- MgLi2Sn (Fm-3m): LDA (remark: without LO-TO splitting) ω_max(Γ) 347 cm-1
- SrTiO3 (Imma), -1.5% uniaxial deformation along [100]: PBE calculated smallest valence-to-conduction band gap at the same k-point 1.990 eV [experiment: unstrained SrTiO3 (cubic perovskite): smallest direct gap 3.75 eV (Γ-Γ)]
- MgCd2ZnS4 (P3m1), -3.6% uniaxial deformation along [11-20], cell otherwise fixed: PBEsol wavenumber of the lowest-lying optical phonon at the Brillouin zone centre (negative if imaginary) 32.35 cm-1, mean electronic dielectric constant ε∞ 5.602, zero-frequency electronic refractive index (directional average) 2.367
- La2GaScO6 (P4/mmm), under 5 GPa: LDA cell length a 3.900 Å, unit cell dimension c 7.689 Å, D_calc 6.934 g/cc, average nearest-neighbor distance ⟨dNN⟩ 2.073 Å, min. O–1NN distance 1.854 Å, distance from oxygen to the furthest atom in its first coordination sphere 1.990 Å
- Sc2CoNbO6 (C2/m): SevenNet-l3i5 (machine-learned potential) wavenumber of the lowest-lying optical phonon at the Brillouin zone centre (negative if imaginary) 25.00 cm-1
- BeLa2Sb2Te (P-6m2): r2SCAN V/N 39.0 Å3/atom
- PbZrCO (P3m1): rev-vdW-DF2 heat of formation -0.65 eV atom⁻¹
- Al3BSb4 (Cm): PBE D_calc 4.432 g/cc, average nearest-neighbor distance ⟨dNN⟩ 2.508 Å, cell length a 15.75 Å, lattice parameter b 4.211 Å, unit cell dimension c 7.360 Å, cell angle beta (conventional cell) 117.3 °